{"compound": "ferroelectric orthorhombic HfO2", "system": "Ti–Zr complex (Ti_Hf–Zr_Hf), charge +1, spin 1/2, about C1 symmetry, nucleus: O with 3 Hf at 2.05 to 2.15 Å, 2.71 Å from the atom with the most spin", "method": "PBEsol on HSE06 geometries", "remark": "a lower, rearranged state exists; the electron may be partly the host's own", "¹⁷O hyperfine coupling (Axx + Ayy + Azz)/3 [MHz]": -4.27, "¹⁷O dipolar hyperfine coupling T (A∥ = a_iso + 2T) [MHz]": -10.1, "oxygen-17 quadrupole coupling constant (QCC) [MHz]": 0.80, "Voronoi atomic spin population ρ [electrons]": 0.064}
{"compound": "α-Al2O3", "space_group": "R-3c", "system": "C on Al's site next to Mg on Al's site, charge +3, spin 3/2, about C1 symmetry, nucleus: O with 4 Al at 1.88 to 2.07 Å, 4.46 Å from the atom with the most spin", "method": "HSE06", "remark": "the ground state is unsure", "¹⁷O hyperfine coupling (Axx + Ayy + Azz)/3 [MHz]": -10.4, "¹⁷O dipolar hyperfine coupling T (A∥ = a_iso + 2T) [MHz]": -13.0, "oxygen-17 quadrupole coupling constant (QCC) [MHz]": -2.26, "electric field gradient asymmetry parameter": 0.51, "Voronoi atomic spin population ρ [electrons]": 0.228, "PAW-sphere s spin population of the atom [electrons]": 0.006}
{"compound": "monoclinic ZrO2", "space_group": "P2_1/c", "system": "Ca–Cl complex (Ca_Zr–Cl_O), charge -2, spin 1/2, on the O site with 3 Zr at a mean 2.09 Å, about C1 symmetry, nucleus: O with 4 Zr at 2.12 to 2.37 Å, 2.13 Å from the atom with the most spin", "method": "HSE06", "¹⁷O hyperfine coupling (Axx + Ayy + Azz)/3 [MHz]": 2.25, "¹⁷O dipolar hyperfine coupling T (A∥ = a_iso + 2T) [MHz]": -6.03, "oxygen-17 quadrupole coupling constant (QCC) [MHz]": 0.30, "electric field gradient asymmetry parameter": 0.67, "Voronoi atomic spin population ρ [electrons]": 0.068, "site-projected net spin of p character (PAW sphere) [electrons]": 0.011}
{"compound": "ordered Hf0.5Zr0.5O2", "space_group": "Pc", "system": "Y–Y complex (Y_Hf–Y_Zr), polar orthorhombic phase, Hf and Zr in alternate (001) planes, charge -1, spin 1/2, about C1 symmetry, nucleus: O with 2 Hf at 2.05 to 2.28 Å and 1 Zr at 2.18 Å, 2.36 Å from the atom with the most spin", "method": "HSE06", "remark": "this charge is never the stable one", "¹⁷O hyperfine coupling (Axx + Ayy + Azz)/3 [MHz]": -38.1, "¹⁷O dipolar hyperfine coupling T (A∥ = a_iso + 2T) [MHz]": -42.9, "oxygen-17 quadrupole coupling constant (QCC) [MHz]": -4.20, "electric field gradient asymmetry parameter": 0.45, "Voronoi atomic spin population ρ [electrons]": 0.260, "PAW-sphere s spin population of the atom [electrons]": 0.007}